Simulation summary

r2SCAN+rVV10 predicts that the etch step (*Ge)SiH2F → *GeF + SiH2(g) (SiH2 leaving) on Ge(111) surface with each topmost Ge atom bonded to one H atom (periodic slab with a lateral area of 1.25 nm²) (remark: this method missed its lab check on barriers; a lower path may exist; other bonds change too; the products lie above the transition state; the saddle covers only part of the step) has an energy barrier of 2.80 eV and a ΔE_overall (maximum of later-state minus earlier-state energy, incl. desorption) of 3.84 eV.
DD-r2SCAN gives the As-Ni pair (As_Si–Ni_i) in diamond cubic Si (M_tot = 0 μ_B at q = +1, M_tot = 1 μ_B at q = 0) (remark: the pair isn't bound at some charges; depends on the cell's size) an ε(+/0) − E_v of 1.05 eV and an E_c − ε(+/0) of 0.10 eV.
HISS + one-dimensional multiphonon theory with HSE06 coupling gives a vanadium atom occupying a Ge lattice site in tetragonal GeO2 (M_tot = 0 μ_B at q = +1, M_tot = 1 μ_B at q = 0) (remark: other routes probably dominate; such values missed their lab check badly, and real capture can be far faster) a hole trapping cross-section at room temperature, direct multiphonon mechanism, trap charge 0 before capture of 5.2e-20 cm².
r2SCAN with HSE06 band edges predicts that interstitial Pt in rhombohedral YOF (space group R-3m) (remark: a lower state may be missing; spin-orbit coupling matters here, and is left out; less sure for a partly filled d or f shell; the host's gap may be too narrow) has an ε(2+/0) − E_v of 3.01 eV and an E_c − ε(2+/0) of 3.63 eV.
r2SCAN gives c-BN:Si (F-43m) with Si_N on 3.12% of N sites, 2.7×10²¹ cm⁻³ (ordered doping, neutral 3m-symmetry centers, lattice parameters constrained to undoped r2SCAN values, excluding spin-orbit coupling) (remark: not checked against measurements) a computed E_g (undoped host) of 4.990 eV.
r2SCAN gives the 12 O atoms (those within 4 Å of the defect) at an O vacancy (charge 0; the missing O was bonded to 3 In and 1 Zn; nearest metals Zn at 1.8 Å, In at 1.8 Å, In at 2.5 Å, In at 2.7 Å and Zn at 3.8 Å) in non-crystalline In-Zn oxide of metal composition In:Zn = 2:1 (remark: not checked against measurements; a learned potential made the glass) a mean initial-state O 1s core-level shift (CLS) in binding energy vs. the same atoms without the defect of -0.10 eV.
HSE06 ΔSCF on r2SCAN geometries gives Sc on Hf's site next to Sn on Hf's site in monoclinic HfO2 (space group P21/c) (charge -1, atom: Sn with 7 O at 2.03 to 2.41 Å, part of the defect) (remark: such values missed their lab check, which had only other elements) a Sn 3d BE shift referenced to the tin-on-hafnium defect with charge 0 of -0.20 eV.
transition-state theory on r2SCAN+rVV10 predicts that a lone Pd adatom at a step of Cu(100) whose edge runs along a close-packed row (remark: this method missed its lab check on barriers; the prefactor is assumed, and may be tenfold off) has a k_ex,down per path (T = 25 °C) of 32 s⁻¹, a k_ex,down per path (T = 100 °C) of 5100 s⁻¹, a k_ex,down per path (T = 250 °C) of 1.7e+06 s⁻¹ and a k_ex,down per path (T = 400 °C) of 4.1e+07 s⁻¹.
PBEsol predicts that the band of the O-H stretch of weakly hydrogen-bonded OH bonded to Si (the lower in wavenumber of 2 such; one mode per cell) at the reacting site before the step Hf-O-H* + AlMe3 → Hf-O-AlMe2* + CH4 (earlier: HfCl4 binds at O-H and loses Cl as HCl, then H2O replaces the grafted group's Cl with OH, releasing HCl (three times)) on α-cristobalite SiO2(101) surface with 4.9 single silanol groups per nm² (lateral cell size 1.6 nm²) (remark: not checked against measurements) has an infrared intensity per cell for polarization perpendicular to the surface of 14 km/mol.
r2SCAN + Landauer transport predicts that Ag at the Σ3 (110) twist grain boundary in bcc Mo (substituting for Mo, 2.37 solute atoms per nm²) (remark: this method missed its lab check on pure metals' clean boundaries; may not be converged) has a ΔRA relative to the clean boundary of 0.149 fΩ m², a resistance-area product of 0.909 fΩ m², a mean electron reflectivity of 51.3 % and a conductance per area from the Landauer formula of 0.5638 ×10¹⁵ S/m².
ωB97X-D3(BJ) predicts that the gas-phase ligand exchange Pt(CH3)3Cp + GeH4 → PtH(CH3)2Cp + GeH3CH3 has a length of the new platinum–hydrogen bond in the first reaction product of 1.54 Å, a Mayer bond index for the Pt-H bond formed in the first product of 0.86, a charge on Pt in the first product from Hirshfeld population analysis of 0.42 e, a r(Ge–C) for the bond formed in the second product of 1.95 Å, a Ge-C Mayer BO (bond formed, product 2) of 1.06 and a Hirshfeld charge of the germanium atom in the second product of 0.28 e.
DD-PBE0 on HSE06 geometries predicts that an oxygen divacancy (V_O–V_O) in ZrSiO4 (space group I41/amd) (charge -1, spin 1/2, about C2 symmetry, nucleus: O with 1 Si at 1.62 Å and 2 Zr at 2.13 to 2.26 Å, 3.96 Å from the atom with the most spin, mean of 2 alike) (remark: this charge is never the stable one; the sign means little, as η is near 1) has a C_Q(¹⁷O) of -2.73 MHz.